DFT results

With HSE06 ΔSCF on r2SCAN+rVV10 geometries, we obtain for a C atom (in a molecule with no bond to the surface; bonded to 3 H and C) of intact adsorbed acetic acid on SiO₂(101) (α-cristobalite, single SiOH: 4.9 nm⁻²) (coverage = 0.61/nm2) (remark: its lab check passed, but had no case like this) a C 1s BE (vs. E_vac of the adsorbate-free surface, one-point calibration to experiment) of 291.50 eV.